Computed values

We ran DFT-r2SCAN on CaO₁₆Pb₃W₄ in #81 and found that its rigidity modulus is 29 GPa and its Young's modulus is 76 GPa.

We ran DFT-r2SCAN on Ge₄Pd₆Sm in #187 and found that its rigidity modulus is 46 GPa and its Young's modulus is 124 GPa.

When beta-MnO2 in P42/mnm is calculated with r²SCAN+U, the rigidity modulus is 118 GPa and the Young's modulus is 305 GPa.

When Co₃Ga₂Y in #65 is calculated with DFT-r2SCAN, the rigidity modulus is 66 GPa and the Young's modulus is 168 GPa.

When B₂BaS in #129 is calculated with r²SCAN+rVV10, the rigidity modulus is 39 GPa and the Young's modulus is 99 GPa.

We ran DFT-r2SCAN on Ca5Ag2Bi in I4/mcm and found that its rigidity modulus is 17 GPa and its Young's modulus is 43 GPa.

When Ca₉O₄₀Re₁₀ in #82 is calculated with DFT-r2SCAN, the rigidity modulus is 30 GPa and the Young's modulus is 78 GPa.

We ran DFT-r2SCAN on KV3O8 in P21/m and found that its rigidity modulus is 14 GPa and its Young's modulus is 35 GPa.